Calculated properties

## rhombohedral lithium niobate (space group R3c, #161)
r2SCAN shifted to the HSE06 gap results
long-wavelength refractive index: 2.17
ion-clamped dielectric constant: 4.69
refractive index n (λ = 589 nm): 2.23
long-wavelength Δn: 0.097
birefringence (λ = 589 nm): 0.106
Abbe no.: 26
measured: refractive index 2.25 (visible), electronic permittivity 4.5 (single crystal, at 1060 nm, square of refractive index at 1.06 um), size of the birefringence 0.09 (single crystal, at 589 nm)